DFT results

Na5PuO6 (space group No. 12), point defect P_O (site 1 of 2), 1 in every 18 substituted by SevenNet-0 (machine-learned potential) => ΔE_sub 5.94 eV
KTlI2 (space group No. 166), point defect Pb_Tl, 1 in every 7 substituted by r2SCAN+rVV10 => ΔE_sub 1.76 eV
L12 TiIr3 (space group Pm-3m), V substituting for Ir, 1 in 24 by DFT-PBEsol => ΔE_sub 0.49 eV
IrBiSe (space group No. 198), point defect Pb_Bi, 1 in every 8 substituted by DFT-r2SCAN (remark: doubtful) => ΔE_sub 0.61 eV